First-principles data

AuSbSe (Pc) was studied in r2SCAN+rVV10, where its number of 4p electrons per selenium atom in filled states equals 4.5 and its band center ε_4p − E_VBM of occupied Se states equals -3.41 eV.
AgAu3ZnGa (P21/m) was studied in r²SCAN, where its ρλ along the worst axis equals 13.4 ×10⁻¹⁶ Ω m².
Within r2SCAN+rVV10, Sn3I4Br2 (P-3m1) is found to have an in-plane electron effective mass m*_ab of 0.31 m_e and an effective electron mass in the c direction of 31 m_e.
Within r²SCAN, Sr8Mn3N8 (C2/m) is found to have a number of 3d electrons per manganese atom in filled states of 5.3, a band center ε_3d − E_F of occupied Mn states of -3.02 eV, a number of 2p electrons per nitrogen atom in filled states of 4.5 and a band center ε_2p − E_F of occupied N states of -3.06 eV.